Simulation summary

formula & space group & theory & result \\
\hline
rock-salt tantalum carbide & No. 225 & DFT-LDA & electronic density of states near the Fermi level (within about 0.2 eV) 0.317 states/eV per atom; mean Fermi speed 9.514 10⁵ m/s \\
barium platinum gold arsenide Ba2PtAuAs2 & No. 187 & DFT (PBE) & electronic density of states near the Fermi level (within about 0.2 eV) 0.352 states/eV per atom \\